With r²SCAN, we obtain for EuGaSi (P63/mmc) a shear modulus of 53 GPa and a Young's modulus of 124 GPa.